Simulation summary

At the DFT-PBEsol level, a (100) slab of As2 Ga2 In1 P1 (Imm2, No. 44) (film 4.1 angstroms in thickness) shows a surface energy γ of 0.55 J/m^2.
At the PBE+D3(BJ) level, a (101̄0) slab of 2H-aluminium phosphide (film 10.0 angstroms in thickness) shows a conduction band minimum below the vacuum level of 3.75 eV.
According to DFT-PBEsol, ordered Si₀.₇₅Ge₀.₂₅O₂ (C2, No. 5) has a volume per atom of 14.7 Å^3/atom.
According to PBE+D3(BJ), I4 La3 O4 Y1 (I4mm, No. 107) has a volume per atom of 25.2 Å^3/atom.
According to PET-MAD-S 1.6+D3(BJ) (machine-learned potential), Mg1 Sb1 Se3 (R3̄, No. 148) has a G_VRH of 21.30 GPa, a Hill-averaged Young's modulus of 52.84 GPa, an elastic stiffness c11 of 84.34 GPa, an elastic stiffness c12 of 21.56 GPa, an elastic stiffness c13 of 14.29 GPa and an elastic stiffness c33 of 48.72 GPa.
According to DFT-PBE, Au at the Mg position in layered perovskite Rb₂MgF₄ (1 in every 5 substituted) (remark: doubtful: it includes the strain energy of another functional's geometry) has a substitution energy of 8.83 eV.
At the DFT-PBEsol level, substitutional Ag in face-centered cubic palladium (12.5% Ag-doped) (remark: doubtful) shows a DOS within ~0.4 eV of E_F of 1.308 states/eV per atom.
At the DFT (LDA) level, neutral interstitial H in Al12 Mo1 (Im3̄, No. 204) (in the molybdenum-rich limit, using a cell of 26 atoms) (remark: doubtful: it includes the strain energy of another functional's geometry) shows an E_f of 0.16 eV.